Calculated properties

At the r2SCAN+rVV10 level, C₄H₂N₂O₂STl₂ in P2₁/c shows a first-neighbor distance r(N–H) of 1.03 angstrom, a first-neighbor distance r(C–H) of 1.08 angstrom, a first-neighbor distance r(C–O) of 1.26 angstrom, a first-neighbor distance r(C–N) of 1.32 angstrom, a first-neighbor distance r(C–S) of 1.73 angstrom and a first-neighbor distance r(Tl–O) of 2.76 angstrom. According to r2SCAN, Tl₂Mn₂SnS₆ in C2/m has an occupied Sn 5s band center relative to the Fermi level of -8.75 eV, a number of 5p electrons per tin atom in filled states of 2.0, a number of 3p electrons per sulfur atom in filled states of 4.7 and an occupied S 3p band center relative to the Fermi level of -3.19 eV. At the r2SCAN level, Cu₂Au₆Al in Fmmm (remark: metallic, and in good metals electrons carry most of the heat) shows a ratio of bulk to shear moduli (K/G) of 6.04, a P-wave velocity V_P of 3.41 km s⁻¹, a transverse wave speed c_T of 1.26 km s⁻¹, a Debye velocity of 1.43 km s⁻¹, a Debye characteristic temperature of 169 K and a minimum lattice thermal conductivity κ_min of 0.52 W/m·K. At the r2SCAN+rVV10 level, Ag₂Te₂Se in P1̄ shows a bulk modulus K of 34 GPa. At the r2SCAN level, CoPtSi₄ in P4/mmm shows a number of 3d electrons per cobalt atom in filled states of 8.1, an occupied Co 3d band center relative to the Fermi level of -2.71 eV, a number of 5d electrons per platinum atom in filled states of 8.9, an occupied Pt 5d band center relative to the Fermi level of -5.37 eV, a number of 3p electrons per silicon atom in filled states of 2.7 and an occupied Si 3p band center relative to the Fermi level of -5.02 eV. According to r2SCAN, Sc2Pt4GaSi3 in P-4m2 has a bandgap calculated with spin–orbit coupling (SOC) of 0.00 eV. At the r2SCAN level, Sr₂Rh₃Sb in P6₃/mmc shows a reflection dip wavelength λ_dip of 410 nm and a reflectance at the dip of 44 %. According to HSE06, C₁₃H₁₃FN₂OS in P1̄ has a computed minimum vertical gap between the valence and conduction bands of 3.58 eV and a bandgap calculated with spin–orbit coupling (SOC) of 3.53 eV. According to r2SCAN, CsNaRe₂O₈ in P3̄m1 has a number of 5p electrons per cesium atom in filled states of 6.0, a centroid of the occupied Cs 5p PDOS (E_VBM = 0) of -5.16 eV, a number of 5d electrons per rhenium atom in filled states of 3.9, a centroid of the occupied Re 5d PDOS (E_VBM = 0) of -3.75 eV, a number of 2p electrons per oxygen atom in filled states of 4.7 and a centroid of the occupied O 2p PDOS (E_VBM = 0) of -1.60 eV. At the r2SCAN level, Ca₄TiSn₃Si₄O₂₀ in P1̄ shows a number of 3p electrons per silicon atom in filled states of 0.9, a centroid of the occupied Si 3p PDOS (E_VBM = 0) of -3.89 eV, a number of 2p electrons per oxygen atom in filled states of 5.1 and a centroid of the occupied O 2p PDOS (E_VBM = 0) of -2.19 eV. According to r2SCAN, Er2Mo2C3 in C2/m has an elastic constant C44 of 109 GPa, an elastic constant C55 of 114 GPa, an elastic constant C66 of 121 GPa, an elastic constant C15 of 28.7 GPa, an elastic constant C25 of 3.6 GPa and an elastic constant C35 of 53.1 GPa. According to r2SCAN+rVV10, B5H9 in I4mm has an average Bader volume of B of 6.4 Å3 and an average Bader volume of H of 10.6 Å3. According to HSE06, Mn₃GeCl₈ in R3̄m has a largest sphere-integrated Mn moment magnitude of 4.51 μ_B. According to r2SCAN, Ca₃ZnAl₃Sn₂ in P6̄2m has a D(E_F) with spin-orbit interaction of 0.34 per eV per atom. At the r2SCAN level, the Mössbauer signal from 197Au nuclei in Pt₃Au in Pm3̄m shows a quadrupole splitting (QS) at the Au site of 0.00 mm/s. According to r2SCAN+U+rVV10, RbMgFe₂Br₈ in P1 has a CBM effective mass of 12.00 mₑ.